PBEsol on rescaled r2SCAN geometries predicts that cleavage through a sheet of Mn on Al sites in the (10-10) plane of AlN (P63mc) (wurtzite structure, 1.62 Mn per nm² or 1 per 4 primitive cells of the plane, neutral cell, cut between atomic planes 1.79 Å apart, with Al and N outermost on both sides) (remark: not checked against measurements; may depend on the slab's thickness) has a change in the relaxed work of separation per Mn atom (its segregation energy from the crystal to the new surface, negative if it embrittles) of -1.42 eV, a relative change in the relaxed work of separation (from the pure crystal's) of -7.8 % and a relaxed work of separation (both faces together) of 4.32 J/m².